At the r²SCAN level, InNbCu4 (F-43m) shows a ΔE_f of 0.07 eV per atom.

According to PET-MAD-S 1.6 (machine-learned potential), RhHgTlI₆ (P312) has a ΔE_f of -0.53 eV per atom.

According to GGA-PBEsol, Be₅S₄Te (I4̄m2) has a ΔE_f of -0.89 eV per atom.

According to PET-OMat-S (machine-learned potential), CsRbH2I4 (I422) has a ΔE_f of -0.89 eV per atom.

At the TPSS level, MgPt2In (I4/mmm) shows a ΔE_f of -0.66 eV per atom.

At the PET-OMAD-S (machine-learned potential) level, Al₃PAs₂ (P3m1) shows a ΔE_f of -0.47 eV per atom.

At the r²SCAN level, Bi₄Pb₂ZnCd (I4̄) shows a ΔE_f of 0.09 eV per atom.

According to r²SCAN, Nb2Si (P-62m) has a ΔE_f of -0.55 eV per atom.